* Cs₂NaOsO₆ (Fmm2, orthorhombic): r²SCAN (remark: the magnetic order is undecided) magnetic moment per atom 0.1 Bohr magnetons per atom